Simulation summary

Q: What does LDA give for Ba4Cu8Te3Se5 (space group Pm) (remark: doubtful: it includes the strain energy of another functional's geometry)?
A: The energy of mixing ΔE_mix (reference states: BaCu2Te2 and BaCu2Se2, both in space group Pnma) is 20.11 meV per atom.

Q: What does HSE06 give for Ba4Cu8Te5Se3 (space group Pm, monoclinic) (remark: doubtful: it includes the strain energy of another functional's geometry)?
A: The energy of mixing ΔE_mix (reference states: BaCu2Te2 and BaCu2Se2, both in space group Pnma) is 5.895 meV per atom.